{"compound": "triclinic C6H5FN2", "space_group": "P-1", "method": "LDA", "remark": "doubtful", "hole eff. mass (directional harmonic avg.) [m_0]": 4.633}
{"compound": "monoclinic Cu3AgCd2Si2S8", "space_group": "C2", "method": "HSE06", "formation energy [eV per atom]": -0.61}
{"compound": "rhombohedral Sc5Hf3As8", "space_group": "R-3m", "method": "HSE06", "calculated bandgap [eV]": 0.00}
{"compound": "cubic Cs2LiYI6", "space_group": "Fm-3m", "system": "under uniaxial strain of +2% in the [110] direction, other dimensions fixed", "method": "HSE06", "conduction-band effective mass [m_0]": 0.96}
{"compound": "triclinic Co2NiIr2Al5", "space_group": "P1", "system": "P1 site ordering", "method": "MACE-MPA-0 (machine-learned potential)", "transverse acoustic velocity vT in polycrystalline form [km/s]": 3.250, "Debye temperature (elastic) [K]": 463.6}
{"compound": "orthorhombic SnBrI", "space_group": "Pnma", "system": "+1.5% equibiaxial strain in (001)", "method": "r2SCAN+rVV10", "atomic volume [Å^3/atom]": 34.8}
{"compound": "monoclinic GdNbS4", "space_group": "C2/c", "method": "PBEsol", "average S-site bond length (first coordination sphere) [Å]": 2.398}
{"compound": "HoSI", "space_group": "Pmmn", "method": "PBEsol", "net spin moment [Bohr magnetons per atom]": 1.33}
{"compound": "monoclinic Ag9Cu", "space_group": "C2/m", "system": "under an applied pressure of 4 GPa", "method": "PBEsol", "electronic DOS in a window of about ±0.2 eV centered on the Fermi energy [states/eV per atom]": 0.245}
{"compound": "tetragonal magnesium boronitride", "space_group": "P4/mmm", "method": "r2SCAN", "c33 [GPa]": 291.3, "c44 [GPa]": 27.75, "Poisson's ratio (Voigt–Reuss–Hill average)": 0.297, "isotropic aggregate VP [km/s]": 8.553, "transverse acoustic velocity vT in polycrystalline form [km/s]": 4.593, "Debye temperature (elastic) [K]": 694.8}
{"compound": "rhombohedral Hf3ZrS8", "space_group": "R-3m", "method": "rev-vdW-DF2", "hole eff. mass (directional harmonic avg.) [m_0]": 0.728}
{"compound": "YGa", "space_group": "Cmcm", "system": "+2% uniaxial strain along [100]", "method": "rev-vdW-DF2", "electronic DOS in a window of about ±0.2 eV centered on the Fermi energy [states/eV per atom]": 0.827, "mean Fermi speed [10⁵ m/s]": 2.936}
{"compound": "Nb8Ti", "space_group": "I4/mmm", "system": "-1.2% biaxial strain in the (100) plane", "method": "PET-OMat-S (machine-learned potential)", "atomic volume [Å^3/atom]": 18.0}
{"compound": "hexagonal MnFe6Ge6", "space_group": "P6/mmm", "system": "under uniaxial strain of +2% in the [11-20] direction", "method": "SevenNet-l3i5 (machine-learned potential)", "atomic volume [Å^3/atom]": 13.6}
{"compound": "MgZrPdHg", "space_group": "F-43m", "method": "MS-B86bl", "electronic DOS in a window of about ±0.2 eV centered on the Fermi energy [states/eV per atom]": 0.521, "mean Fermi speed [10⁵ m/s]": 5.319}
{"compound": "orthorhombic Sr2Au2Bi", "space_group": "Immm", "method": "HSE06", "remark": "doubtful", "relative energy vs. the Cmmm polymorph [meV/atom]": 53.54}
{"compound": "CoPd2PtTe6", "space_group": "R-3", "method": "MACE-MPA-0 (machine-learned potential)", "c44 [GPa]": 19.22, "Poisson's ratio (Voigt–Reuss–Hill average)": 0.358, "isotropic aggregate VP [km/s]": 3.323, "transverse acoustic velocity vT in polycrystalline form [km/s]": 1.562, "Debye temperature (elastic) [K]": 182.2}
{"compound": "tetragonal MnPd3Ni12", "space_group": "P4/mmm", "method": "PBEsol", "electronic DOS in a window of about ±0.4 eV centered on the Fermi energy [states/eV per atom]": 1.432, "DOS spin polarization near EF [%]": -44.27, "maximum local spin moment [μB]": 3.128}
{"compound": "tetragonal MgCdSe2", "space_group": "P-4m2", "method": "r2SCAN", "atomic volume [Å^3/atom]": 27.5}
{"compound": "cubic NaHgPbSb", "space_group": "F-43m", "method": "HSE06", "remark": "doubtful: it includes the strain energy of another functional's geometry", "formation energy [eV per atom]": -0.18}
{"compound": "trigonal HfNbSnS6", "space_group": "P312", "method": "rev-vdW-DF2", "electronic DOS in a window of about ±0.4 eV centered on the Fermi energy [states/eV per atom]": 0.248}
{"compound": "La2Pd2ZnCd", "space_group": "P-3m1", "method": "r2SCAN+rVV10", "formation energy [eV per atom]": -0.63}
{"compound": "elpasolite Cs2KGaF6", "system": "under uniaxial strain of +1% in the [001] direction", "method": "HSE06", "calculated direct band gap [eV]": 8.454, "E(ε) − E(0) [meV/atom]": 0.201, "axial stress under uniaxial loading (tensile positive) [GPa]": 0.532}
{"compound": "hexagonal arsenious oxide", "space_group": "P63mc", "method": "HSE06", "calculated bandgap [eV]": 2.74, "expt.": "As2O3 (phase not stated): band gap = 4.0 eV"}
{"compound": "Sn3S3Se2Te", "space_group": "P3m1", "system": "+1.6% biaxial strain in the (0001) plane, other dimensions held", "method": "rev-vdW-DF2", "remark": "doubtful: the average over energy may be far from the value at the Fermi level itself, and can even change the other way", "electronic DOS in a window of about ±0.2 eV centered on the Fermi energy [states/eV per atom]": 0.176}
{"compound": "BaSrCdLaTe4", "space_group": "P2/m", "method": "LDA", "formation energy [eV per atom]": -1.29}
{"compound": "Ag2GeTe3", "space_group": "Cmc21", "method": "SCAN0", "calculated bandgap [eV]": 1.39, "expt.": "Ag2GeTe3 (phase not stated): band gap = 0.25 eV (existence of the compound disputed)"}
{"compound": "monoclinic magnesium metagermanate", "space_group": "P21/m", "method": "rev-vdW-DF2", "hole eff. mass (directional harmonic avg.) [m_0]": 3.685, "VRH shear modulus G [GPa]": 28.20, "Hill-averaged Young's modulus [GPa]": 73.17, "Poisson's ratio (Voigt–Reuss–Hill average)": 0.297}
{"compound": "orthorhombic Cd2FeHgTe4", "space_group": "Pmm2", "system": "under uniaxial strain of +1.5% in the [010] direction", "method": "HSE06", "length of lattice vector a [Å]": 4.599, "b-axis length [Å]": 9.312, "c lattice constant [Å]": 6.358, "density [g/cc]": 6.047, "mean nearest-neighbour distance [Å]": 2.772, "shortest bond length from Hg to its first coordination sphere [Å]": 2.839}
{"compound": "orthorhombic Nb5Ag3", "space_group": "Cmm2", "system": "fixed W5Ag3 cell", "method": "PBEsol", "electronic DOS in a window of about ±0.2 eV centered on the Fermi energy [states/eV per atom]": 0.756}
{"compound": "trigonal SiSn", "space_group": "P3m1", "system": "-0.75% equibiaxial strain in (0001)", "method": "r2SCAN", "conduction-band effective mass [m_0]": 0.26}
{"compound": "SrCaCu2As2", "space_group": "P-3m1", "system": "-1.5% uniaxial strain along [0001]", "method": "rMS-RPBEl", "remark": "doubtful: the gap is so narrow that the bands may be crossed or inverted", "calculated bandgap [eV]": 0.06}